At the PBE level, LaNiZnSi [Cmmm] shows a lattice parameter a of 4.160 Å, a cell parameter along the b axis of 16.94 Å, a c-axis lattice parameter of 4.336 Å, a density of 6.327 g/cm³ and an average nearest-neighbor distance of 2.555 Å.
According to PBE, MnFePd [I4mm] has a lattice parameter a of 2.646 Å, a c-axis lattice parameter of 11.21 Å, a density of 9.187 g/cm³, an average nearest-neighbor distance of 2.576 Å, a minimum first-shell distance around Pd of 2.646 Å and a longest Pd–X distance (X = first-shell neighbor) of 2.710 Å.
At the PBE level, hexagonal BCZn [P-6m2, no. 187] shows a lattice parameter a of 2.725 Å.
According to r2SCAN, tetragonal NbO6Sr2Zr [P4/mmm, no. 123] (at p = 9 GPa) has a lattice parameter a of 4.030 Å, a c-axis lattice parameter of 8.066 Å, a density of 5.773 g/cm³, an average nearest-neighbor distance of 2.168 Å and a mean distance d_avg of the 6 nearest atoms from the Zr site of 2.029 Å.
According to r2SCAN, tetragonal HfO6Sr2Zr [P4/mmm, no. 123] has a lattice parameter a of 4.132 Å, a c-axis lattice parameter of 8.267 Å, a density of 6.363 g/cm³ and an average nearest-neighbor distance of 2.233 Å.
At the PBEsol level, rhombohedral Co3GeIrSi3 [R3, no. 146] (at p = 5 GPa) shows a lattice parameter a of 6.332 Å, a c-axis lattice parameter of 7.870 Å, a density of 9.586 g/cm³, an average nearest-neighbor distance of 2.335 Å, a minimum first-shell distance around Co of 2.324 Å and a longest Co–X distance (X = first-shell neighbor) of 2.801 Å.
At the PBE level, monoclinic ordered Ge0.25Si0.75O2 [C2/m, no. 12] (biaxially strained by -0.5% in the (100) plane) shows a lattice parameter a of 8.616 Å, a cell parameter along the b axis of 5.472 Å, a c-axis lattice parameter of 4.278 Å, a density of 4.691 g/cm³, an average nearest-neighbor distance of 1.783 Å and a minimum first-shell distance around O of 1.767 Å.
According to PBEsol, trigonal ordered Ga0.5Al0.5N [P3m1, no. 156] (biaxially strained by +1% in the (11-20) plane) has a lattice parameter a of 3.165 Å, a c-axis lattice parameter of 5.147 Å, a density of 4.676 g/cm³, an average nearest-neighbor distance of 1.918 Å, a minimum first-shell distance around N of 1.911 Å and a longest N–X distance (X = first-shell neighbor) of 1.973 Å.
At the PBEsol level, monoclinic Ga3NP2 [Cc, no. 9] shows a lattice parameter a of 6.259 Å, a cell parameter along the b axis of 10.89 Å, a c-axis lattice parameter of 6.210 Å, a density of 4.729 g/cm³, an average nearest-neighbor distance of 2.096 Å and a ∠(a, c) of the conventional cell of 108.8 deg.
At the PBEsol level, SnZrTi2O8 [Pmm2] (at 6 GPa) shows a lattice parameter a of 3.434 Å, a cell parameter along the b axis of 3.458 Å, a c-axis lattice parameter of 10.26 Å, a density of 5.910 g/cm³, an average nearest-neighbor distance of 1.966 Å and a minimum first-shell distance around Sn of 2.001 Å.
At the PBE+U level, hexagonal Eu2RhSi3 [P6/mmm, no. 191] shows a lattice parameter a of 8.277 Å and a c-axis lattice parameter of 4.459 Å.
At the PBE+D3(BJ) level, orthorhombic ordered WSe1.5Te0.5 [Imm2, no. 44] (biaxially strained by -1.5% in the (010) plane) shows a lattice parameter a of 3.285 Å, a cell parameter along the b axis of 26.39 Å, a c-axis lattice parameter of 5.681 Å, a density of 9.873 g/cm³, an average nearest-neighbor distance of 2.560 Å and a minimum first-shell distance around Se of 2.525 Å.